- PtH2Br2 [Cmmm]: LDA N(E) within ~0.2 eV of E_F 0.220 states/eV per atom
- Al3GaLa [I4mm]: r2SCAN+SOC N(E) within ~0.2 eV of E_F 0.482 states/eV per atom
- Ge2MnSe4 [R-3m], at 1 GPa: rVV10 (remark: doubtful: two programs disagree under rVV10) N(E) within ~0.2 eV of E_F 0.464 states/eV per atom, spin polarization near E_F -18.09 %
- TiIrNiZn [I-4m2]: LAK N(E) within ~0.2 eV of E_F 0.345 states/eV per atom, mean Fermi velocity ⟨v_F⟩ 5.584 10⁵ m/s
- Sc3Ag2Zn3 [P-62m]: HSE12s N(E) within ~0.2 eV of E_F 0.684 states/eV per atom
- TaPt [Amm2], on the lattice of MoPt: PBEsol+SOC N(E) within ~0.2 eV of E_F 0.878 states/eV per atom
- Ni5Al3 [Cmmm], +1% biaxial strain in the (010) plane: WC N(E) within ~0.2 eV of E_F 0.484 states/eV per atom
- TaSi [Pnma], under uniaxial strain of +1% in the [001] direction: LDA (VWN) N(E) within ~0.2 eV of E_F 0.533 states/eV per atom
- V2HfN [P4/nmm]: HSE12s N(E) within ~0.2 eV of E_F 0.608 states/eV per atom
- B2 MnNi: r2SCAN+rVV10 N(E) within ~0.2 eV of E_F 0.542 states/eV per atom, mean Fermi velocity ⟨v_F⟩ 4.114 10⁵ m/s, spin polarization near E_F -40.81 %, maximum local spin moment 3.856 Bohr magnetons
- Al3CuRhPt [Pmm2], lattice fixed to that of PtAgCuAl3: r²SCAN N(E) within ~0.2 eV of E_F 0.449 states/eV per atom, isotropically averaged Drude plasma energy 4.872 eV, direction-averaged ρλ 12.84 10⁻¹⁶ Ω m²
- Ag8Al [I4/mmm], -3% biaxial strain in the (110) plane: mBEEF N(E) within ~0.2 eV of E_F 0.266 states/eV per atom
- Cu4AuEr [F-43m], biaxially strained by +2.4% in the (001) plane: GGA-PBEsol N(E) within ~0.2 eV of E_F 1.420 states/eV per atom, spin polarization near E_F -57.99 %, maximum local spin moment 2.589 Bohr magnetons, ΔE vs. the undeformed cell 8.736 meV per atom, mean in-plane stress σ_∥ (positive = tensile) 3.818 GPa
- HfCu2As2 [P-3m1]: WC N(E) within ~0.2 eV of E_F 0.145 states/eV per atom
- GaAgTe2 [R3m], lattice fixed to that of AgInTe2: r²SCAN N(E) within ~0.2 eV of E_F 0.220 states/eV per atom, mean Fermi velocity ⟨v_F⟩ 2.965 10⁵ m/s
- Zn3Cu2Ni [P4/mmm]: r²SCAN N(E) within ~0.2 eV of E_F 0.343 states/eV per atom, c-axis Drude plasma frequency 8.585 eV, direction-averaged ρλ 8.268 10⁻¹⁶ Ω m², ρλ perpendicular to the c-axis 8.666 10⁻¹⁶ Ω m², c-axis resistivity–mean free path product 7.573 10⁻¹⁶ Ω m²